Calculated properties

Q: What does DFT (r2SCAN) give for CaAl3Ge (P1)?
A: The formation energy from the elements is -0.3 eV per atom.

Q: What does SevenNet-l3i5 (machine-learned potential) give for Zr4PdAg (P4/mmm)?
A: The formation energy from the elements is -0.3 eV per atom.

Task: estimate the DFT-PBEsol result for Ba2Cu2BiS5 (C2/m).
Answer: formation energy from the elements -1.1 eV per atom

Task: estimate the hybrid DFT (HSE06) result for CaCuF5 (C2/c) (remark: not the ground state).
Answer: formation energy from the elements -2.6 eV per atom

Task: estimate the r2SCAN+SOC result for Y4BSeS2 (Cmmm).
Answer: formation energy from the elements -1.9 eV per atom

Task: estimate the DFT (r2SCAN) result for HfPd4Au4 (I4/mmm).
Answer: formation energy from the elements -0.5 eV per atom

Task: estimate the SG4 result for Mg5CdLa8Ge2 (I4/mmm).
Answer: formation energy from the elements -0.3 eV per atom

Q: What does DFT-PBEsol give for KLaZr2O6 (I-42m)?
A: The formation energy from the elements is -3.3 eV per atom.